First-principles data

Crystal; System; Method; Remark; ¹⁷O QCC (C_Q) [MHz]; EFG tensor asymmetry
amorphous InGaZnO₄ cooled from the melt at 270 K/ps; "O atom (bonded to 2 Ga and 2 Zn; 2.84 Å from the defect) at an O vacancy holding two H (charge 0; as two H on metals; the missing O was bonded to 3 Zn; nearest metals Zn at 1.6 Å, Zn at 2.1 Å, Zn at 2.3 Å, Zn at 3.1 Å and In at 3.7 Å)"; r²SCAN; "such values missed their lab check; a learned potential made the glass"; -2.81; 0.08